First-principles data

With r2SCAN meta-GGA, we obtain for ordered Zr0.75Hf0.25O2 (space group Pmm2, orthorhombic) a theoretical minimum direct band gap of 4.783 eV.
With HSE06 hybrid DFT, we obtain for Cd2 Se4 Sn1 Zn1 (space group P1, triclinic) a theoretical minimum direct band gap of 1.975 eV.